DFT results

A (110) slab of yttrium tantalum nitride Y4TaN5 in I4, #79 (10.5 Å film) was studied in DFT (r2SCAN), where its specific surface energy equals 1.88 J/m2. The (100) surface of LaAgOSe in P4/nmm (10.2 Å film) was studied in vdW-DF2, where its specific surface energy equals 0.82 J/m2. The (010) surface of ZrSSe in Pnma (3.8 Å film) was studied in TASK, where its VBM depth below vacuum equals 6.45 eV. Within DFT-PBEsol, a (110) slab of Ni-Au-Cu compound NiAu4Cu5 in P4/mmm, #123 (8.2 Å film) is found to have a work function of 5.02 eV.